Calculated properties

Calculations on In5N4P (space group R3m) (at 10 GPa) with DFT (LDA) yield a N(E) within ~0.2 eV of E_F of 0.062 states/eV per atom.

With mBEEF, we obtain for Cd3Zn2S3Se2 (space group R3m) an E_form of -0.75 eV/atom.

Calculations on BaSr₂Cu₃O₆ (space group C2/m) with r2SCAN+D3(BJ)-ATM yield a N(E) within ~0.4 eV of E_F of 0.189 states/eV per atom and an excess enthalpy over a mechanical mixture of P4/mmm SrCuO₂ and P4/mmm BaCuO₂ of 15.08 meV/atom.

Calculations on NbCr₂C₂ (space group R3̄m) (+1.5% uniaxial strain along [1-100], other dimensions held) with SevenNet-l3i5 (machine-learned potential) yield a lowest optical-branch frequency at the BZ center (negative for an imaginary mode) of 133.0 cm-1.

With PET-OMat-S (machine-learned potential), we obtain for Al2PAs (space group Pmc21) (+0.5% uniaxial strain along [100]) an atomic volume of 22.2 Å^3/atom.

With DFT (PBEsol), we obtain for YLuHgO₂ (space group I4mm) (on the lattice of YLuAgO2) (remark: without LO-TO splitting) a top zone-centre optical mode of 538 cm-1.

Calculations on tin dichloride (SnCl₂) (space group C2/m) with rVV10 yield a calculated band gap of 1.99 eV. As measured, SnCl2 (Pnma) has a band gap of 3.9 eV.

With optB88-vdW, we obtain for La2Rh4ZnGe3 (space group P-4m2) a N(E) within ~0.2 eV of E_F of 0.684 states/eV per atom.

With DFT (PBEsol), we obtain for Nb3Pd (space group Pm-3n) an E_form of -0.17 eV/atom.

Calculations on Ta₅V (space group P4/mmm) (+3% uniaxial strain along [110]) with HISS yield a lowest optical-branch frequency at the BZ center (negative for an imaginary mode) of -28.10 cm-1.

With DFT (PBEsol), we obtain for ScAl₂N₃ (space group P6̄m2) an atomic volume of 11.0 Å^3/atom.

Calculations on diphosphorus trisulfide (P₂S₃) (space group P1̄) with OFR2 yield an effective mass of electrons of 1.07 m_0.

Calculations on chalcopyrite CuBSe2 (space group I-42d) with DFT (PBEsol) yield a C44 of 66.14 GPa, a Poisson's ratio (Voigt–Reuss–Hill average) of 0.279, a speed of sound (longitudinal, polycrystalline) of 5.428 km/s, an aggregate shear-wave velocity V_S of 3.005 km/s and a Debye temperature (elastic) of 390.6 K.

With DFT (r2SCAN), we obtain for La₂ZnSi (space group Fm3̄m) a N(E) within ~0.2 eV of E_F of 0.596 states/eV per atom, a mean Fermi velocity ⟨v_F⟩ of 4.151 10⁵ m/s, an intraband plasma frequency ω_p (isotropic average) of 3.835 eV and a directionally averaged resistivity–mean free path product of 19.48 10⁻¹⁶ Ω m².

With hybrid DFT (HSE06), we obtain for ordered Hf₀.₅Zr₁.₅Cu (space group P4mm) (on the lattice of HfZr3Au2) a N(E) within ~0.2 eV of E_F of 0.459 states/eV per atom.

With hybrid DFT (HSE06), we obtain for WPtCd (space group P4/nmm) a lowest optical-branch frequency at the BZ center (negative for an imaginary mode) of 22.49 cm-1.

With hybrid DFT (HSE06), we obtain for Mg₃La₂Ag (space group Pmm2) a calculated band gap of 0.00 eV.

Calculations on rubidium bisulfide (RbHS) (space group Cmcm) (-1% biaxial strain in the (001) plane) with r2SCAN+D3(BJ) yield a calculated band gap of 3.64 eV.

With DFT (PBEsol), we obtain for Mn₃Co (space group Pm3̄m) (remark: doubtful) a lowest optical-branch frequency at the BZ center (negative for an imaginary mode) of 135.6 cm-1.

With DFT (r2SCAN), we obtain for ordered Cs₀.₅K₀.₅GaPb (space group P4mm) (remark: without LO-TO splitting) a top zone-centre optical mode of 149 cm-1.

With DFT (LDA), we obtain for barium indium oxide (Ba₂In₂O₅) (space group P4/mmm) (remark: doubtful: the gap is so narrow that the bands may be inverted) an effective mass of electrons of 0.18 m_0.

Calculations on Zn6S2Te3Se (space group P1) with DFT (PBEsol) (remark: doubtful) yield a static dielectric constant of 10.9.

Calculations on silicon(IV) oxide (SiO₂) (space group C222₁) (at 6 GPa) with DFT (r2SCAN) (remark: doubtful: two programs disagree under PBEsol) yield a speed of sound (longitudinal, polycrystalline) of 5.625 km/s, an aggregate shear-wave velocity V_S of 3.007 km/s and a Debye temperature (elastic) of 432.4 K. Experimentally, SiO2 (amorphous) at ambient pressure has a transverse speed of sound of 3764 m/s, or 3.764 km/s (293 K). Experimentally, SiO2 (quartz, P3121) at ambient pressure has a longitudinal speed of sound of 6.05 km/s. Experimentally, SiO2 (α, P3121) at ambient pressure has a Debye temperature of 572 K (calorimetric, from low-temperature specific heat).

With HSE06+D3(BJ), we obtain for ScAs₃S₆ (space group R3m) (on the lattice of ScAs3Se6) a calculated band gap of 1.05 eV.